[r²SCAN] Y5Si2As2 (Cmce): colour CIELAB (L*) = 70, colour CIELAB (a*) = 2, colour CIELAB (b*) = 5, colour CIELAB (C*) = 5
[r²SCAN] ScHfZrCu (P4mm): colour CIELAB (L*) = 77, colour CIELAB (a*) = 4, colour CIELAB (b*) = -1, colour CIELAB (C*) = 4